Compound & Symmetry & Method & Formation energy per atom [eV/atom] \\
\hline
TaNb2Mo3 & I4/mmm, tetragonal & DFT-PBEsol & -0.2 \\